DFT results

CoNiS2 [P-3m1, no. 164] / PBEsol / DOS near E_F (about ±0.2 eV): 0.863 states/eV per atom / Fermi velocity averaged over the Fermi surface: 3.087 10⁵ m/s
CSi3 [P3m1, no. 156] / GFN1-xTB (tight binding) / DOS near E_F (about ±0.2 eV): 0.048 states/eV per atom
NiPt3Si4 [Pm, no. 6], ε_biax = +1% in the (010) plane / PBE / DOS near E_F (about ±0.2 eV): 0.291 states/eV per atom / E_strain: 2.097 meV/atom / mean in-plane stress σ_∥ (positive = tensile): 2.119 GPa
TiZrSe4 [I-4m2, no. 119] / LDA / DOS near E_F (about ±0.2 eV): 0.291 states/eV per atom
Al2Zn2K [I4/mmm, no. 139] / LDA / DOS near E_F (about ±0.2 eV): 0.462 states/eV per atom
Ni3Zn3Sn2 [Pmm2], -2% uniaxial strain along [001] / PBE / DOS near E_F (about ±0.2 eV): 0.444 states/eV per atom / E_strain: 0.428 meV/atom / uniaxial stress σ (positive in tension): -0.079 GPa
W [Im-3m] / PBE / DOS near E_F (about ±0.2 eV): 0.459 states/eV per atom / Fermi velocity averaged over the Fermi surface: 8.019 10⁵ m/s / polycrystalline shear modulus in the Voigt-Reuss-Hill approximation: 148.5 GPa / Hill Young's modulus E_H: 383.1 GPa / elastic stiffness constant C11: 513.8 GPa / elastic stiffness constant C12: 198.7 GPa [expt.: shear modulus 160.6 GPa (bcc), Young's modulus 400 GPa (wire), C11 501 GPa (bcc, single crystal, 298 K), C12 203 GPa (cubic, single crystal, 298 K)]
Au2Ag [Immm, no. 71], ε_biax = -3% in the (001) plane / PBEsol / DOS near E_F (about ±0.2 eV): 0.279 states/eV per atom / Fermi velocity averaged over the Fermi surface: 11.76 10⁵ m/s / E_strain: 18.49 meV/atom / mean in-plane stress σ_∥ (positive = tensile): -5.441 GPa
FeSe (iron monoselenide) [P4/nmm, no. 129], -1.5% uniaxial deformation along [110] / r²SCAN (remark: doubtful) / DOS near E_F (about ±0.2 eV): 0.749 states/eV per atom / Fermi velocity averaged over the Fermi surface: 2.416 10⁵ m/s
NbTiC2 [P4/mmm], on the lattice of HfTiC2 / PBEsol / DOS near E_F (about ±0.2 eV): 0.353 states/eV per atom / Fermi velocity averaged over the Fermi surface: 6.000 10⁵ m/s
WRuO4 [Cmmm], -1% biaxial strain in the (010) plane / r²SCAN / DOS near E_F (about ±0.2 eV): 0.407 states/eV per atom
AgGaTe2 [R3m] / RPBE+SOC / DOS near E_F (about ±0.2 eV): 0.523 states/eV per atom / Fermi velocity averaged over the Fermi surface: 6.095 10⁵ m/s
CoNiCu [Imm2] / PBEsol / DOS near E_F (about ±0.2 eV): 1.195 states/eV per atom / Fermi velocity averaged over the Fermi surface: 2.316 10⁵ m/s / spin polarization ratio near the Fermi energy: -73.29 % / largest local spin magnetic moment μ_spin: 1.634 μ_B
BaSrRu2O6 [Fm-3m] / BLYP / DOS near E_F (about ±0.2 eV): 0.495 states/eV per atom / spin polarization ratio near the Fermi energy: 2.14 % / largest local spin magnetic moment μ_spin: 1.067 μ_B
Hf4N3 [I4/mmm, no. 139] / rev-vdW-DF2 / DOS near E_F (about ±0.2 eV): 0.441 states/eV per atom
Cd7Li [P-6m2, no. 187] / LDA / DOS near E_F (about ±0.2 eV): 0.290 states/eV per atom
Sn2Cu2Th [P4/nmm, no. 129], ε_biax = +2% in the (001) plane / r²SCAN (remark: doubtful) / DOS near E_F (about ±0.2 eV): 0.317 states/eV per atom
Ni6FeMn [P4/mmm, no. 123], ε_biax = -3.6% in the (001) plane / PBEsol / DOS near E_F (about ±0.2 eV): 0.790 states/eV per atom / spin polarization ratio near the Fermi energy: -31.45 % / largest local spin magnetic moment μ_spin: 3.111 μ_B / E_strain: 28.70 meV/atom / mean in-plane stress σ_∥ (positive = tensile): -12.87 GPa
WTa2ZrC4 [Cmmm, no. 65] / PW91 / DOS near E_F (about ±0.2 eV): 0.307 states/eV per atom
RuCoNi2 [F-43m] / optB88-vdW / DOS near E_F (about ±0.2 eV): 1.583 states/eV per atom / Fermi velocity averaged over the Fermi surface: 1.687 10⁵ m/s / spin polarization ratio near the Fermi energy: 2.78 % / largest local spin magnetic moment μ_spin: 1.709 μ_B
PbAg2Ba [R-3m, no. 166], -2% uniaxial deformation along [0001] / PBE / DOS near E_F (about ±0.2 eV): 0.308 states/eV per atom / Fermi velocity averaged over the Fermi surface: 6.953 10⁵ m/s / uniaxial stress σ (positive in tension): -0.672 GPa
InCuGdO4 [I4mm, no. 107] / LAK (remark: doubtful) / DOS near E_F (about ±0.2 eV): 0.101 states/eV per atom / spin polarization ratio near the Fermi energy: -10.19 %
TaTiN [Cmmm, no. 65] / PW91 / DOS near E_F (about ±0.2 eV): 0.553 states/eV per atom
WTi3C4 [Pm-3m, no. 221] / revPBE / DOS near E_F (about ±0.2 eV): 0.321 states/eV per atom
NiCo2Fe3 [Cmmm, no. 65], -0.5% uniaxial deformation along [010] / PBE / DOS near E_F (about ±0.2 eV): 0.967 states/eV per atom / spin polarization ratio near the Fermi energy: -72.31 % / largest local spin magnetic moment μ_spin: 2.734 μ_B / E_strain: -0.027 meV/atom / uniaxial stress σ (positive in tension): -0.445 GPa
Zr2Hf3N5 [Immm, no. 71] / MS2 / DOS near E_F (about ±0.2 eV): 0.301 states/eV per atom
WIrO5 [Amm2, no. 38], +1% uniaxial deformation along [010] / r²SCAN / DOS near E_F (about ±0.2 eV): 0.229 states/eV per atom / E_strain: 1.553 meV/atom / uniaxial stress σ (positive in tension): 3.923 GPa
SnSi2CGe2 [Cm, no. 8], ε_biax = +2.4% in the (001) plane / rSCAN (remark: doubtful) / DOS near E_F (about ±0.2 eV): 0.108 states/eV per atom
ReMgSr2O6 [Fm-3m, no. 225] / WC / DOS near E_F (about ±0.2 eV): 0.390 states/eV per atom / spin polarization ratio near the Fermi energy: 61.37 % / largest local spin magnetic moment μ_spin: 0.487 μ_B
IrRu [P-6m2, no. 187] / SCAN (remark: doubtful) / DOS near E_F (about ±0.2 eV): 0.831 states/eV per atom
AuCuO2 [R-3m, no. 166] / RPBE / DOS near E_F (about ±0.2 eV): 0.538 states/eV per atom / Fermi velocity averaged over the Fermi surface: 2.974 10⁵ m/s
NbHfCN [P4/mmm, no. 123], ε_biax = +1.5% in the (001) plane / PBEsol / DOS near E_F (about ±0.2 eV): 0.353 states/eV per atom / Fermi velocity averaged over the Fermi surface: 8.017 10⁵ m/s / E_strain: 10.90 meV/atom / mean in-plane stress σ_∥ (positive = tensile): 10.21 GPa